{"compound": "Zn₂PdMg₅", "space_group": "Fmmm", "system": "neutral palladium vacancy, periodic cell with 32 atoms", "method": "v2-sregTM", "electronic density of states near the Fermi level (within about 0.4 eV) [states/eV per atom]": 0.325}
{"compound": "(010)-oriented SrHOI surface", "space_group": "Pnma", "system": "t_film = 4.2 Å", "method": "HSE12+SOC", "valence band maximum below the vacuum level [eV]": 6.69}
{"compound": "InSc₂N₃", "space_group": "C2/c", "system": "neutral scandium vacancy (site 1 of 2), periodic cell with 36 atoms", "method": "DFT (LDA)", "remark": "doubtful: the moment doesn't fit the electron count, so bands are partly filled on this k-mesh", "calculated largest spacing between adjacent energy levels near the Fermi level [eV]": 1.425, "calculated gap between the highest occupied and lowest unoccupied levels [eV]": 0.000}
{"compound": "ordered BaPbHf₀.₅Zr₁.₅O₆", "space_group": "P4̄m2", "method": "SevenNet-l3i5 (machine-learned potential)", "formation energy from the elements [eV atom⁻¹]": -2.84}
{"compound": "(010)-oriented AgLaCaTe₃ surface", "space_group": "P2₁/m", "system": "t_film = 6.5 Å", "method": "DFT-PBEsol", "⟨dNN⟩ [Å]": 2.887, "slab thickness between the outermost nuclei [Å]": 5.766, "closest atom–atom distance [Å]": 2.717}
{"compound": "(100)-oriented Rh₂CaGe₂ surface", "space_group": "P4/nmm", "system": "t_film = 8.4 Å", "method": "DFT (LDA)", "remark": "doubtful: it includes the strain energy of another functional's geometry", "γ_surf [J/m^2]": 1.41}
{"compound": "Mo₂YSi₂C", "space_group": "P4/mmm", "system": "neutral interstitial yttrium, periodic cell with 48 atoms", "method": "DFT-r2SCAN", "electronic density of states near the Fermi level (within about 0.4 eV) [states/eV per atom]": 0.501}
{"compound": "enargite-type copper thiophosphate", "system": "tellurium at the sulfur position (site 1 of 3), site fraction 1/16", "method": "r²SCANh", "calculated largest spacing between adjacent energy levels near the Fermi level [eV]": 1.715, "calculated gap between the highest occupied and lowest unoccupied levels [eV]": 1.715}